SevenNet-0 (machine-learned potential) predicts that a neutral calcium-on-magnesium antisite defect (14-fold site) in CaMg8Al4 [C2/m, No. 12] (supercell size: 26 atoms, reference: pure elements) has a defect formation energy of -0.18 eV. DFT-r2SCAN gives a neutral sulfur vacancy (site 1 of 3) in Li2SnGeS4 [Cm, No. 8] (supercell size: 32 atoms, reference: pure elements) a defect formation energy of 2.10 eV.